At the HSE06-D3(BJ)//r2SCAN+rVV10 level, the reaction Co(acac)* + F* → Co vacancy + CoF(acac)(g) at a top Co atom (originally bonded to 5 F) on CoF2(110) facet (simulation cell with a 1.25 nm² cross-section parallel to the surface) (remark: not checked against measurements) shows a desorption energy of the volatile etch product of 3.95 eV.